DFT results

1. (101) surface of α-cristobalite SiO$_2$ with 4.9 Q³ silanols/nm², band of the bend of OH bonded to Si (mixed with the Si-O stretch of OH bonded to Si; motion of the slab's own bonds; the higher in wavenumber of 2 such; 2 modes per cell) at the reacting site before the step O-SiMe3* + MoO2Cl2 → O-MoO2Cl* + SiMe3Cl (earlier: SiMe3(NMe2) binds at O-H and loses NMe2 as HNMe2), cell covering 1.6 square nanometres: r2SCAN+rVV10 participation of the named motion in the band 45 %